Computed values

[PBE] In6P4SbAs [Cm] (remark: doubtful: it includes the strain energy of another functional's geometry): mixing enthalpy with respect to Imm2 In3P2As and Imm2 In3P2Sb = 3.443 meV per atom